Computed values

We ran CHGNet 0.3.0 (machine-learned potential) on CuNb<sub>2</sub>(101) surface in I4/mcm (7.6 Å film) and found that its surface energy is 1.7 J/m2.

When a free-standing 2D crystal of ReW<sub>2</sub>S<sub>5</sub>Se in Cm (1 layer) is calculated with LDA, the density of states within about 0.2 eV of the Fermi level is 0.476 states/eV per atom.

When the point defect Pt<sub>Sn</sub> in Sn<sub>2</sub>Ru in I4/mcm (1 in 16) is calculated with PET-OMat-S (machine-learned potential), the substitution energy is 0.7 eV.

When the neutral point defect Vac<sub>Hf</sub> in HfSc<sub>2</sub>Mg in R-3m (36-atom cell) is calculated with r2SCAN, the mean outward shift of the defect site's first shell of neighbours is 0.045 Å and the largest shift of a host atom is 0.114 Å.

We ran PBEsol+U on TiLaGe<sub>3</sub> in P6<sub>3</sub>/mmc and found that its density of states within about 0.4 eV of the Fermi level is 0.320 states/eV per atom.

When NiFe<sub>3</sub>Mn(11-20) surface in R3m (6.1 Å film) is calculated with PBEsol (remark: doubtful), the surface energy is 3.0 J/m2.

We ran HISS on Hf<sub>2</sub>N<sub>2</sub>O(010) surface in P2<sub>1</sub>/m (3.4 Å film) and found that its calculated smallest direct gap is 3.886 eV.

We ran HSE06 on AlMg<sub>3</sub>Sr<sub>4</sub>(110) surface in P4/mmm (11.4 Å film) (remark: doubtful) and found that its density of states within about 0.2 eV of the Fermi level is 0.814 states/eV per atom.

We ran r2SCAN on cubic ReO3 in Pm-3m and found that its lattice constant a is 3.746 Å. Experiment gives ReO3 (Pm-3m) a = 3.734 Å (simple cubic).

When Al<sub>5</sub>Cu<sub>5</sub>Ag<sub>2</sub> in P3m1 is calculated with PBEsol, the density of states within about 0.4 eV of the Fermi level is 0.322 states/eV per atom.

When Ta<sub>5</sub>B<sub>2</sub>Ge in Fmmm is calculated with rMS-RPBEl, the density of states within about 0.4 eV of the Fermi level is 0.332 states/eV per atom.

We ran r2SCAN+D3(BJ) on Ag<sub>4</sub>Ca<sub>4</sub>Te<sub>4</sub>I<sub>3</sub>Cl in Cm and found that its hole mass (harmonic mean over directions) is 0.570 m_e.

When Hf<sub>4</sub>GeC<sub>2</sub>Bi in P-6m2 is calculated with r2SCAN, the formation energy is -0.8 eV/atom.

We ran PBEsol on the (010) surface of HfTa2C2 in Immm (6.5 Å film) and found that its surface energy is 2.5 J/m2.

When Hf substituting for Zr in ZrPt5Sb in P4/mmm (1 in 4) is calculated with PBEsol, the density of states within about 0.4 eV of the Fermi level is 0.440 states/eV per atom.

When PdCsBr<sub>3</sub> in C2/c is calculated with PBEsol, the volume is 34 Å³/atom.

When a neutral Hf-on-Zr antisite in Hf3ZrNb2N6 in P-6m2 (48-atom cell, from the pure elements) is calculated with HSE06 (remark: doubtful: it includes the strain energy of another functional's geometry), the formation energy is 0.2 eV.

We ran r2SCAN+rVV10 on the neutral point defect Vac<sub>Al</sub> in Al<sub>2</sub>CuNi<sub>3</sub> in Cmmm (36-atom cell) and found that its density of states within about 0.4 eV of the Fermi level is 0.513 states/eV per atom.

We ran r2SCAN+rVV10 on Hf substituting for Bi in tetradymite-type Bi2Te2Se in R-3m (1 in 14) and found that its calculated widest gap near the Fermi level is 0.798 eV and its calculated gap between filled and empty levels is 0.000 eV. As measured, Bi2Te2Se (R-3m) has a band gap of 0.3 eV (n-type).

We ran AM05 on the (010) surface of Cs2K2OsO4 in C2/m (12.8 Å film) and found that its magnetic moment is 0.2 μB/atom.

When the (100) surface of W5Ag3 in Immm (6.7 Å film) is calculated with HSE06 (remark: doubtful: the cells may differ in a second way, such as a distortion that only some of them made, so their differences needn't come from the stated change), the density of states within about 0.2 eV of the Fermi level is 0.477 states/eV per atom.

When Sn<sub>4</sub>NbTa<sub>3</sub>Zr<sub>2</sub>Hf<sub>2</sub> in C2 is calculated with PET-OMat-S (machine-learned potential), the elastic Debye temperature is 234.3 K.

We ran LDA (VWN) on IrNb<sub>3</sub> in Pm-3n and found that its density of states within about 0.4 eV of the Fermi level is 0.792 states/eV per atom.

When Fe substituting for Ir (site 2 of 2) in RuIr3 in I4/mmm (1 in 24) is calculated with rVV10 (remark: doubtful), the net spin moment of the cell is 1.978 μB.